HSE run on bixbyite In2O3 [Ia-3], indium-site palladium (PdIn), at the 8a Wyckoff position with 6 O nearest neighbours, average distance 2.18 Å (remark: a further charge may be stable) finished: most positive stable charge state = 1 e, lowest stable charge state = 0.00 e
transition-state theory with Eckart tunneling on PBE0-D3(BJ)//ωB97X-D3(BJ) run on gas-phase reaction Mo(MeCp)(CO)(NO) + HOSiH2OSiH2OH → MoH(OSiH2OSiH2OH)(MeCp)(CO)(NO), second reactant: a molecular model of a pair of neighbouring silanols; surface modeled: silica (remark: not checked against measurements; a proton relay through the neighboring OH wasn't searched, and can be far lower; overstated, as the saddle lies below the reactants) finished: decadic logarithm of the reaction rate constant in cm³ per molecule per second at 100 °C in the high-pressure limit = -10.4, decadic logarithm of the reaction rate constant in cm³ per molecule per second at 200 °C in the high-pressure limit = -11.8, decadic logarithm of the reaction rate constant in cm³ per molecule per second at 300 °C in the high-pressure limit = -12.7, decadic logarithm of the reaction rate constant in cm³ per molecule per second at 400 °C in the high-pressure limit = -13.3